First-principles data

- V2MoO6 in P42/mnm: DFT (PBEsol) enthalpy of formation -2.3 eV atom⁻¹
- Fe2NiGa(1 0 0) in I4/mmm, 6.9 Å thick film: DFT (PBEsol) calculated bandgap energy 0.0 eV
- Co4NiIn5 in P4/mmm: DFT (PBEsol) lowest zone-centre optic mode frequency (negative when imaginary) 60.68 cm-1
- CrPd4(0 0 1) in I4/m, 5.8 Å thick film: HSE06 hybrid DFT (remark: not the ground state) calculated bandgap energy 0.0 eV